First-principles data

Q: What does r²SCAN+SOC give for Fr₂KYBr₆ (space group Fm3̄m, cubic)?
A: The heat of formation is -2.22 eV atom⁻¹.

Q: What does PET-OMat-S (machine-learned potential) give for MgRh₂Si (space group Fm3̄m, cubic)?
A: The volume is 13.5 A^3/atom.

Q: What does hybrid DFT (HSE06) give for zincblende copper(I) iodide?
A: The heat of formation is -0.45 eV atom⁻¹.
When it is measured, the formation enthalpy is -16.4 kcal/mol (298 K).

Task: estimate the SOGGA11-X result for beta-sodium disulfide.
Answer: calculated band-gap energy 4.34 eV

Q: What does HISS give for CdHg₆Te₇ (space group R3m, rhombohedral) (with the lattice vectors of MgHg₆Te₇)?
A: The calculated Eg^dir is 0.417 eV.

Task: estimate the hybrid DFT (HSE06) result for Hf₃Au₂ (space group I4/mmm, tetragonal).
Answer: elastic constant C33 165.5 GPa, elastic constant C44 89.14 GPa, VRH Poisson's ratio 0.304, longitudinal sound speed in the polycrystalline material 3.727 km s⁻¹, speed of sound (shear waves, polycrystal) 1.976 km s⁻¹ and elastic Debye temperature θD 241.1 K

Q: What does G0W0+BSE give for NaLiSnF6 (space group P312)?
A: The lowest direct exciton binding energy is 2.685 eV, the energy of the first bright exciton is 7.571 eV and the n(589 nm) with excitonic effects is 1.429.

Q: What does optB86b-vdW give for SrAuZn (space group Imma, orthorhombic) (with the lattice vectors of SrRhZn)?
A: The near-Fermi-level density of states (DOS, window half-width ≈ 0.2 eV) is 0.563 states/eV per atom.